r2SCAN+rVV10 gives tetragonal mercury cadmium zinc telluride Hg2Cd2ZnTe5 in I-4m2 an average electron effective mass of 0.06 m_e. r2SCAN+U predicts that Rb2KUF6 in P21/c has an average electron effective mass of 0.54 m_e. r2SCAN+rVV10 predicts that monoclinic vanadium telluride V2Te3 in C2/m has an average electron effective mass of 4.20 m_e. r2SCAN predicts that tetragonal barium zirconium titanium oxide Ba4Zr3TiO12 in I4mm has an average electron effective mass of 0.84 m_e.